Calculated properties

DFT (r2SCAN) predicts that an O atom (bonded to 3 Ga; 3.80 Å from the defect) at interstitial H (charge +1; as a hydroxyl; nearest metals Ga at 2.4 Å, In at 2.6 Å, Zn at 2.7 Å, Zn at 2.7 Å and Ga at 2.9 Å) in amorphous phase of InGaZnO₄ (3 K/ps quench) (remark: such values missed their lab check; a learned potential made the glass) has a quadrupole coupling C_Q of ¹⁷O of 4.73 MHz and a field-gradient asymmetry η of 0.29.